First-principles data

amorphous 4:1:1 indium-gallium-zinc oxide, In atom (neighbours O at 2.11, 2.15, 2.17, 2.21 and 2.27 Å; nearest metal Ga at 3.29 Å; 2.17 Å from the defect) at an O vacancy (charge +2; the missing O was bonded to 3 In and 1 Ga; nearest metals In at 2.2 Å, Ga at 2.2 Å, In at 2.4 Å, In at 2.7 Å and Zn at 3.0 Å) by r²SCAN (remark: not checked against measurements; a learned potential made the glass; includes a lasting rearrangement of the glass; without the cell's charged background, about 0.2 eV higher per unit of positive charge; with the core hole its sign may differ) → In 1s binding energy shift without final-state effects, relative to the In average in the defect-free film 0.90 eV, initial-state In 1s core-level binding energy shift relative to the same atom in the defect-free structure 0.52 eV